1. Mg$_{11}$Al$_{6}$Ti$_{6}$O$_{32}$ (C2/m): HSE06 net magnetic moment 0.0 μB/atom
2. LaCuTe$_{2}$ (Pnma): r2SCAN+rVV10 density 6.64 g/cm³, energy above competing phases 61 meV/atom, cohesive energy 4.51 eV/atom
3. V6WSe11S3 (R3): r2SCAN+D4 formation energy -0.9 eV/atom
4. CsTaW$_{3}$Se$_{2}$S$_{6}$ (P6$_{3}$/mmc): r2SCAN+rVV10 mean surface energy of the equilibrium shape 0.54 J/m², elongation of the equilibrium shape 1